monoclinic CdPb2Te3 (C2)
functional: rev-vdW-DF2
remark: doubtful
effective mass of electrons: 0.21 m_e

rhombohedral CaZnF2I2 (R-3m)
functional: PET-MAD-S 1.6+D3(BJ) (machine-learned potential)
elastic constant C11: 16.99 GPa
elastic constant C12: 5.31 GPa
elastic constant C13: 11.59 GPa
elastic constant C33: 33.05 GPa
elastic constant C44: -15.30 GPa